DFT results

[r²SCAN] rhombohedral Mg2Cr3TiS8 in R-3m: nearest neighbours (Mg–S) = 2.42 Å, nearest neighbours (Cr–S) = 2.43 Å, nearest neighbours (Ti–S) = 2.48 Å
[r²SCAN] orthorhombic ordered Zr0.5Ti0.5Mo7 in Cmmm: nearest neighbours (Mo–Mo) = 2.68 Å, nearest neighbours (Ti–Mo) = 2.75 Å, nearest neighbours (Zr–Mo) = 2.75 Å
[r²SCAN] tetragonal PdAg2Zn5 in I4/mmm: nearest neighbours (Pd–Zn) = 2.65 Å, nearest neighbours (Zn–Zn) = 2.65 Å, nearest neighbours (Ag–Zn) = 2.74 Å
[r2SCAN+rVV10] monoclinic CdSb2F8 in C2/m: nearest neighbours (Sb–F) = 1.97 Å, nearest neighbours (Cd–F) = 2.21 Å
[r²SCAN] FrNO2 in P3121: nearest neighbours (N–O) = 1.26 Å, nearest neighbours (Fr–O) = 3.16 Å
[r2SCAN+rVV10] monoclinic SrAgCrTe3 in P21/m: nearest neighbours (Cr–Te) = 2.73 Å, nearest neighbours (Ag–Te) = 2.78 Å, nearest neighbours (Sr–Te) = 3.36 Å
[r2SCAN+U] tetragonal Ce3PuO4Cl4 in P4mm: nearest neighbours (Ce–O) = 2.36 Å, nearest neighbours (Pu–O) = 2.36 Å, nearest neighbours (Pu–Cl) = 3.11 Å, nearest neighbours (Ce–Cl) = 3.15 Å
[r²SCAN] monoclinic TiIrO4 in Pc: nearest neighbours (Ti–O) = 1.87 Å, nearest neighbours (Ir–O) = 1.95 Å
[r²SCAN] tetragonal Ba2Zn3GaGe4 in P-4m2: nearest neighbours (Zn–Ge) = 2.58 Å, nearest neighbours (Ga–Ge) = 2.66 Å, nearest neighbours (Ba–Ge) = 3.46 Å
[r²SCAN] Nb6Ni16Ge7 in Fm-3m: nearest neighbours (Ni–Ge) = 2.30 Å, nearest neighbours (Nb–Ni) = 2.72 Å
[r²SCAN] tetragonal Rh2AuIn in P4/mmm: nearest neighbours (Rh–Au) = 2.75 Å, nearest neighbours (Rh–In) = 2.75 Å
[r²SCAN] Sr3Ni2Ga9 in Immm: nearest neighbours (Ni–Ga) = 2.42 Å, nearest neighbours (Ga–Ga) = 2.61 Å, nearest neighbours (Sr–Ga) = 3.17 Å
[r²SCAN] monoclinic Zn3(PO4)2·H2O in P21/c: nearest neighbours (H–O) = 0.98 Å, nearest neighbours (P–O) = 1.51 Å, nearest neighbours (Zn–O) = 1.88 Å
[r²SCAN] tetragonal YPt7Si2 in I4/mmm: nearest neighbours (Pt–Si) = 2.44 Å, nearest neighbours (Y–Pt) = 2.84 Å
[r²SCAN] tetragonal YV2Pd9 in P4/mmm: nearest neighbours (V–Pd) = 2.70 Å, nearest neighbours (Pd–Pd) = 2.73 Å, nearest neighbours (Y–Pd) = 2.79 Å
[r²SCAN] orthorhombic Ca4GaSb in Pnma: nearest neighbours (Ca–Ga) = 3.03 Å, nearest neighbours (Ca–Sb) = 3.11 Å
[r2SCAN+rVV10] monoclinic Y4GeTe2Se in P2/m: nearest neighbours (Y–Ge) = 2.83 Å, nearest neighbours (Y–Se) = 2.90 Å, nearest neighbours (Y–Te) = 3.08 Å
[r²SCAN] Fr2AmF7 in C2/c: nearest neighbours (Am–F) = 2.13 Å, nearest neighbours (Fr–F) = 3.01 Å
[r²SCAN] cubic MgPdCuAu in F-43m: nearest neighbours (Mg–Au) = 2.69 Å, nearest neighbours (Mg–Pd) = 2.69 Å, nearest neighbours (Pd–Cu) = 2.69 Å
[r²SCAN] tetragonal Y15C19 in P4/mnc: nearest neighbours (C–C) = 1.34 Å, nearest neighbours (Y–C) = 2.32 Å
[r2SCAN+rVV10] monoclinic KCrP2Se2S5 in C2: nearest neighbours (P–S) = 2.02 Å, nearest neighbours (P–Se) = 2.18 Å, nearest neighbours (Cr–S) = 2.41 Å, nearest neighbours (K–S) = 3.28 Å
[r²SCAN] trigonal Mg6AgZn2 in P-3m1: nearest neighbours (Mg–Ag) = 2.74 Å, nearest neighbours (Mg–Zn) = 2.79 Å
[r2SCAN+rVV10] monoclinic Rb2SmAcSe4 in P2/m: nearest neighbours (Sm–Se) = 2.95 Å, nearest neighbours (Ac–Se) = 3.09 Å, nearest neighbours (Rb–Se) = 3.40 Å
[r²SCAN] monoclinic MnNi6Cu5 in P2/m: nearest neighbours (Ni–Cu) = 2.47 Å, nearest neighbours (Cu–Cu) = 2.48 Å, nearest neighbours (Mn–Ni) = 2.50 Å
[r2SCAN+rVV10] triclinic C11H16N4O2S in P-1: nearest neighbours (H–O) = 0.98 Å, nearest neighbours (H–N) = 1.02 Å, nearest neighbours (C–H) = 1.08 Å, nearest neighbours (C–N) = 1.32 Å, nearest neighbours (C–O) = 1.35 Å, nearest neighbours (C–C) = 1.39 Å
[r2SCAN+rVV10] NH4B6PO10(OH)4·H2O in P-1: nearest neighbours (H–O) = 0.97 Å, nearest neighbours (N–H) = 1.03 Å, nearest neighbours (B–O) = 1.35 Å, nearest neighbours (P–O) = 1.52 Å
[r2SCAN+U] monoclinic Ac4CuO7 in C2/m: nearest neighbours (Cu–O) = 1.92 Å, nearest neighbours (Ac–O) = 2.36 Å
[r²SCAN] tetragonal NaYW2O8 in I-4: nearest neighbours (W–O) = 1.79 Å, nearest neighbours (Y–O) = 2.37 Å, nearest neighbours (Na–O) = 2.45 Å
[r²SCAN] rhombohedral AgRhSe2 in R-3m: nearest neighbours (Ag–Se) = 2.49 Å, nearest neighbours (Rh–Se) = 2.49 Å
[r²SCAN] orthorhombic Ni2PdZn8 in Cmmm: nearest neighbours (Ni–Zn) = 2.34 Å, nearest neighbours (Zn–Zn) = 2.48 Å, nearest neighbours (Pd–Zn) = 2.51 Å
[r²SCAN] cubic Zr3Ga in Pm-3m: nearest neighbours (Zr–Ga) = 3.07 Å, nearest neighbours (Zr–Zr) = 3.07 Å
[r2SCAN+U+rVV10] monoclinic KCuBr3 in P21/c: nearest neighbours (Cu–Br) = 2.42 Å, nearest neighbours (K–Br) = 3.22 Å